DFT results

WC run on WRu2Ga (P4/mmm), (110) slab, 8.4 Å film (remark: doubtful: it includes the strain energy of another functional's geometry) finished: γ_surf = 2.4 J m-2
HSE run on Pt7Ag5 (C2/m), (001) slab, 13.7 Å film (remark: doubtful: it includes the strain energy of another functional's geometry) finished: γ_surf = 1.3 J m-2
HSE run on Pd8AuIn2 (Immm), (001) slab, 18.0 Å film (remark: doubtful: it includes the strain energy of another functional's geometry) finished: γ_surf = 1.4 J m-2
MACE-MPA-0 (machine-learned potential) run on ScHf2Si2 (P4/mbm), (100) slab, 7.0 Å film finished: γ_surf = 2.0 J m-2
r²SCAN run on RuPd2NiGe2 (P42/nmc), (001) slab, 19.1 Å film finished: γ_surf = 1.3 J m-2
r²SCAN+SOC run on YAu (Cmcm), (100) surface, 5.5 Å film finished: γ_surf = 1.2 J m-2
DFT-LDA run on Zr2ZnAl (I4/mmm), (100) slab, 4.3 Å film (remark: doubtful: it includes the strain energy of another functional's geometry) finished: γ_surf = 2.0 J m-2
GGA-PBEsol run on KMoPO5Cl (P4/nmm), (100) slab, 12.9 Å film finished: γ_surf = 0.4 J m-2
HSE run on NbAu (Cmme), (100) slab, 7.2 Å film (remark: doubtful: it includes the strain energy of another functional's geometry) finished: γ_surf = 1.8 J m-2
HSE run on SrCaZnP2 (Cmc21), (100) slab, 8.2 Å film finished: γ_surf = 1.0 J m-2
GGA-PBEsol run on Pd6CuAl2 (Fmmm), (001) slab, 18.2 Å film finished: γ_surf = 1.8 J m-2
r²SCAN run on Hg2ZnTe3 (I-4m2), (100) slab, 9.0 Å film finished: γ_surf = 0.2 J m-2
PET-MAD-S 1.6 (machine-learned potential) run on TiTa2Ru4Al (R-3m), (11-20) slab, 10.9 Å film finished: γ_surf = 2.5 J m-2
PBEsol+U run on CoAsS (Pca21), (010) surface, 5.5 Å film finished: γ_surf = 1.4 J m-2
r²SCAN+SOC run on Mg3Hf2TaN6 (C2/m), (100) surface, 13.3 Å film (remark: doubtful: it includes the strain energy of another functional's geometry) finished: γ_surf = 1.3 J m-2
r²SCAN run on Ru2NiCu5 (P3m1), (11-20) slab, 3.9 Å film (remark: doubtful) finished: γ_surf = 2.1 J m-2
GGA-PBEsol run on La9Ga4 (I4/m), (001) slab, 7.6 Å film finished: γ_surf = 0.9 J m-2
GGA-PBEsol run on Ga3Al2P5 (C2), (100) slab, 4.3 Å film finished: γ_surf = 1.4 J m-2
r²SCAN run on Ga4AlN3P2 (C2), (100) slab, 11.5 Å film (remark: doubtful: it includes the strain energy of another functional's geometry) finished: γ_surf = 2.1 J m-2
r²SCAN+D3(BJ) run on vacancy-ordered double perovskite Cs2SnBr6 (Fm-3m), (111) surface, 12.5 Å film (remark: doubtful: it includes the strain energy of another functional's geometry) finished: γ_surf = 0.1 J m-2
GGA-PBEsol run on Y2Cr2C3 (C2/m), (010) slab, 6.7 Å film finished: γ_surf = 2.3 J m-2
r²SCAN run on CaRuGa2 (R-3m), (11-20) slab, 6.3 Å film finished: γ_surf = 1.4 J m-2
r²SCAN+rVV10 run on Cd2ZnSe3 (P3m1), (11-20) slab, 4.2 Å film finished: γ_surf = 0.4 J m-2
r²SCAN run on ruthenium monoboride (RuB) (P63/mmc), (10-10) slab, 7.4 Å film finished: γ_surf = 2.3 J m-2
SevenNet-l3i5 (machine-learned potential) run on TlCO2H (Pnna), (001) surface, 5.8 Å film finished: γ_surf = 0.2 J m-2
GGA-PBEsol run on PtNi5 (P-3m1), (10-10) surface, 6.6 Å film finished: γ_surf = 2.3 J m-2
HSE run on CaZnAs (C2/m), (010) surface, 10.5 Å film finished: γ_surf = 0.7 J m-2
GGA-PBEsol run on ZrAuIn (P63mc), (11-20) surface, 4.6 Å film finished: γ_surf = 1.3 J m-2
r²SCAN run on LaHg2 (P6/mmm), (11-20) surface, 5.0 Å film finished: γ_surf = 0.8 J m-2
MACE-MPA-0 (machine-learned potential) run on Ga5Al7 (C2/m), (100) surface, 6.6 Å film finished: γ_surf = 0.6 J m-2
HSE run on Na3Ca2BiO6 (Fddd), (001) slab, 10.0 Å film finished: γ_surf = 1.0 J m-2
r²SCAN run on Ti2Ga (Cmcm), (001) slab, 9.1 Å film finished: γ_surf = 2.0 J m-2